formula  space group  functional  electronic density of states at the Fermi level N(E<sub>F</sub>) [per eV per atom]
Co<sub>2</sub>Pd<sub>6</sub>Cu  No. 187  r²SCAN  0.84